crystal & space group & system & functional & remark & highest zone-center phonon [cm⁻¹] \\
\hline
orthorhombic AuRb₄Br₃ & Cmmm & using the Cs₄AuBr₃ cell parameters & vdW-DF-cx & without LO-TO splitting & 84 \\
orthorhombic TaSi & Cmcm & - & CHGNet 0.3.0 (machine-learned potential) & without LO-TO splitting & 343 \\
tetragonal Y₂AsN & P4/mmm & at 5 GPa & vdW-DF3-opt2 & without LO-TO splitting & 309 \\
cubic In₂PtPd & Fm3̄m & using the PdNiIn₂ cell parameters & MACE-MPA-0 (machine-learned potential) & without LO-TO splitting & 165 \\